Calculated properties

Within DFT (r2SCAN), a pair of substitutional silver (replacing copper) and interstitial boron atoms in Cu [Fm-3m] (108-site supercell) (remark: not checked against measurements; the lone B has another site of nearly the same energy; only an order of magnitude, with no vibrational entropy) is found to have an equilibrium log₁₀[c_pair/(c1 c2)] in dilute solution at 100 °C (c1 and c2 for unpaired atoms, all concentrations per host atom) of 2.4 and an equilibrium log₁₀[c_pair/(c1 c2)] in dilute solution at 400 °C (c1 and c2 for unpaired atoms, all concentrations per host atom) of 1.9. Within RPBE on rescaled r2SCAN geometries, the Ti-H pair (Ti on Al's site and interstitial H) in Al [Fm-3m] (108-site supercell) (remark: not checked against measurements; only an order of magnitude, with no vibrational entropy) is found to have an equilibrium log₁₀[c_pair/(c1 c2)] in dilute solution at 100 °C (c1 and c2 for unpaired atoms, all concentrations per host atom) of 4.5 and an equilibrium log₁₀[c_pair/(c1 c2)] in dilute solution at 400 °C (c1 and c2 for unpaired atoms, all concentrations per host atom) of 2.9. Within PBEsol on rescaled r2SCAN geometries, a pair of substitutional tantalum (replacing molybdenum) and interstitial nitrogen atoms in Mo [Im-3m] (108-site supercell) (remark: not checked against measurements; only an order of magnitude, with no vibrational entropy) is found to have an equilibrium log₁₀[c_pair/(c1 c2)] in dilute solution at 100 °C (c1 and c2 for unpaired atoms, all concentrations per host atom) of 3.8 and an equilibrium log₁₀[c_pair/(c1 c2)] in dilute solution at 400 °C (c1 and c2 for unpaired atoms, all concentrations per host atom) of 2.4. Within DFT (r2SCAN), the F-O complex (off-center substitutional F at the Co site, interstitial O) in Co [Fm-3m] (108-site supercell) (remark: not checked against measurements; r2SCAN overstates cobalt's moment; may include binding to the vacancy beside F; the interaction reaches far, so further shells and periodic images may matter; only an order of magnitude, with no vibrational entropy) is found to have an equilibrium log₁₀[c_pair/(c1 c2)] in dilute solution at 100 °C (c1 and c2 for unpaired atoms, all concentrations per host atom) of 16.6 and an equilibrium log₁₀[c_pair/(c1 c2)] in dilute solution at 400 °C (c1 and c2 for unpaired atoms, all concentrations per host atom) of 9.2. Within PBEsol on rescaled r2SCAN geometries, the Mn_Cu–Mn_Cu defect pair in Al2Cu [I4/mcm] (θ phase structure, 96-site supercell) (remark: not checked against measurements; the functionals find different magnetic states; only an order of magnitude, with no vibrational entropy) is found to have an equilibrium log₁₀[c_pair/(c1 c2)] in dilute solution at 100 °C (c1 and c2 for unpaired atoms, all concentrations per host atom) of 5.5 and an equilibrium log₁₀[c_pair/(c1 c2)] in dilute solution at 400 °C (c1 and c2 for unpaired atoms, all concentrations per host atom) of 3.3. Within RPBE on rescaled r2SCAN geometries, the Ti-C pair (Ti on Rh's site and interstitial C) in Rh [Fm-3m] (108-site supercell) (remark: not checked against measurements; only an order of magnitude, with no vibrational entropy) is found to have an equilibrium log₁₀[c_pair/(c1 c2)] in dilute solution at 100 °C (c1 and c2 for unpaired atoms, all concentrations per host atom) of 2.4 and an equilibrium log₁₀[c_pair/(c1 c2)] in dilute solution at 400 °C (c1 and c2 for unpaired atoms, all concentrations per host atom) of 2.0. The Pt-O complex (substitutional Pt and off-center substitutional O on two Ni sites) in NiSi [Pnma] (MnP type structure, 96-site supercell) was studied in PBEsol on rescaled r2SCAN geometries (remark: not checked against measurements; may include binding to the vacancy beside O; the interaction reaches far, so further shells and periodic images may matter; only an order of magnitude, with no vibrational entropy), where its equilibrium log₁₀[c_pair/(c1 c2)] in dilute solution at 100 °C (c1 and c2 for unpaired atoms, all concentrations per host atom) equals 2.6 and its equilibrium log₁₀[c_pair/(c1 c2)] in dilute solution at 400 °C (c1 and c2 for unpaired atoms, all concentrations per host atom) equals 2.0.